zinc-blende GaP (F-43m), Ru substituting for Ga, 1 in 27 / PBEsol+DMFT / largest screened d-shell local moment in the paramagnetic phase 0.207 μB / max. instantaneous d moment 1.411 μB
zinc-blende ZnS (F-43m), Co substituting for Zn, 6.25% Co / PBEsol+DMFT / largest screened d-shell local moment in the paramagnetic phase 2.815 μB / max. instantaneous d moment 2.854 μB
Fe₅Ti₄Zr (P4/mmm) / PBEsol+DMFT / largest screened d-shell local moment in the paramagnetic phase 0.188 μB / max. instantaneous d moment 1.676 μB / QP mass enhancement 1.332
FeSb₂Se₄ (P1̄), bromine substitutional on selenium (site 2 of 4), 1 in every 16 substituted / PBEsol+DMFT (remark: not the ground state; doubtful: the cells may differ in a second way, such as a distortion that only some of them made, so their differences needn't come from the stated change) / largest screened d-shell local moment in the paramagnetic phase 3.093 μB / max. instantaneous d moment 3.187 μB
O₅RuW (Amm2), phosphorus substitutional on oxygen (next to 2 Ru and 1 W), 1 in every 20 substituted / PBEsol+DMFT / largest screened d-shell local moment in the paramagnetic phase 0.297 μB / max. instantaneous d moment 1.587 μB
MoO₆Rh₂ (001) surface (P4₂/mnm), slab thickness = 4.5 Å / PBEsol+DMFT / largest screened d-shell local moment in the paramagnetic phase 0.050 μB / max. instantaneous d moment 1.554 μB
Ba₃NbO₉Ti₂ (P3̄m1) / PBEsol+DMFT / largest screened d-shell local moment in the paramagnetic phase 0.142 μB / max. instantaneous d moment 1.415 μB
TiNb14Al (P4/mmm) / PBEsol+DMFT / largest screened d-shell local moment in the paramagnetic phase 0.216 μB / max. instantaneous d moment 1.754 μB
C14 Co₂Ta, zirconium substitutional on cobalt (site 1 of 2), 1 in every 24 substituted / PBEsol+DMFT / largest screened d-shell local moment in the paramagnetic phase 0.414 μB / max. instantaneous d moment 1.518 μB
K₃NiO₂ (100) surface (P4₂/mnm), slab thickness = 9.0 Å / PBEsol+DMFT / largest screened d-shell local moment in the paramagnetic phase 1.044 μB / max. instantaneous d moment 1.211 μB
FeNi₂Rh (100) surface (I4/mmm), slab thickness = 3.6 Å / PBEsol+DMFT / largest screened d-shell local moment in the paramagnetic phase 2.846 μB / max. instantaneous d moment 2.978 μB
Au₄Nb (110) surface (I4/m), slab thickness = 13.5 Å / PBEsol+DMFT / largest screened d-shell local moment in the paramagnetic phase 0.386 μB / max. instantaneous d moment 1.870 μB / QP mass enhancement 1.199